Li9Fe6VP8O32 [Pm] by r²SCAN+U → ρ_calc 3.49 g/cc, energy relative to competing phases 4 meV per atom
Rh2P [Fm-3m] by r2SCAN → enthalpy of formation -0.84 eV per atom